Computed values

r²SCAN gives Cd<sub>2</sub>MgS<sub>3</sub> (P6<sub>3</sub>mc, #186) (remark: without LO-TO splitting) an ω<sub>max</sub>(Γ) of 387 cm-1.

GGA-PBEsol gives double perovskite Ba<sub>2</sub>YSbO<sub>6</sub> (remark: without LO-TO splitting) an ω<sub>max</sub>(Γ) of 750 cm-1.

GGA-PBEsol predicts that AgCu8 (I4/mmm) (+2.4% biaxial strain in the (001) plane) (remark: without LO-TO splitting) has an ω<sub>max</sub>(Γ) of 254 cm-1.

HSE predicts that chalcopyrite AgGaTe<sub>2</sub> (uniaxially strained by -2.25% along [110]) (remark: without LO-TO splitting) has an ω<sub>max</sub>(Γ) of 206 cm-1.